Crystal	Symmetry	Case	Theory	Result
Ta2AuAl	Cmm2	on the lattice of Ta2AuZn	optB88-vdW	calculated bandgap energy 0.00 eV
Ga2MgSSeTe2	P1	-	PBEsol+D3(BJ)	ΔH_f -0.61 eV atom⁻¹